Computed values

Calculations on an isolated pair of neutral Li and Co atoms (lowest electronic state found, relative to the separate atoms) with scalar-relativistic Hartree-Fock (remark: not checked against measurements) yield an interaction energy at a separation of 1.3 Å of 6.741 eV, an interaction energy at a separation of 1.4 Å of 5.437 eV, an interaction energy at a separation of 1.5 Å of 4.495 eV, an interaction energy at a separation of 1.6 Å of 3.668 eV, an interaction energy at a separation of 1.8 Å of 2.321 eV and an interaction energy at a separation of 2 Å of 1.515 eV. With r²SCAN+rVV10, we obtain for one Ne atom in methyl-terminated OSG (SiCOH) with Me/Si ≈ 0.33 (Si₃₀C₁₀O₅₅H₃₀ cell) (at one cell's lowest site, centred 2.41 Å from the nearest atom of the undisturbed glass, closest contact Ne to H 2.53 Å, at rest) (remark: the glass is a bond-switching model) a net Bader charge of the neon atom of -0.02 e, a largest shift in position of a host atom of 0.13 angstrom and a deformation energy of the glass of 0.00 eV. With r²SCAN on r²SCAN+rVV10 geometries, we obtain for an F atom (in CF; bonded to C) of reacted CF2 (split into CF (on Al and O) and F (on Al)) on clean (0001) face of Al₂O₃ in the alpha phase (coverage 0.73 per nm²) (remark: other products may be lower) a ground-state QTAIM charge of F of -0.67 e, a Bader atomic charge q(F) in the core-hole final state, hole charge counted of 0.04 e and a number of electrons gained by the adsorbate on core-hole formation from Bader analysis, which overestimates the charge transfer of 0.39. With ωB97M-V//PBE0-D3(BJ), we obtain for the gas-phase reaction Cu(C5Me5) → Cu + C5Me5 (remark: not checked against measurements) a bond dissociation enthalpy at 298 K of 189.7 kJ mol⁻¹, a ΔGr at 298 K and 1 bar of 142 kJ mol⁻¹, a ΔGr at 500 K and 1 bar of 111 kJ mol⁻¹ and a ΔGr at 700 K and 1 bar of 80 kJ mol⁻¹.